DFT results

1. CaGeC2O6 (R-3, no. 148): hybrid DFT (HSE06) calculated minimum direct band gap 4.936 eV, median of the optical transition energies 9.117 eV
2. CH8N4O4Te (P-1, no. 2), +2% equibiaxial strain in (100): HSE06+D3(BJ) calculated minimum direct band gap 4.581 eV, directional harmonic mean hole mass ⟨1/mh*⟩⁻¹ 2.617 m_0
3. C13H6Cl2N3O2 (P21/c), -1.5% biaxial strain in the (001) plane: N12-SX calculated minimum direct band gap 1.163 eV
4. GeC (R3m, no. 160), cell parameters taken from SiC: DFT (PBEsol) calculated minimum direct band gap 3.641 eV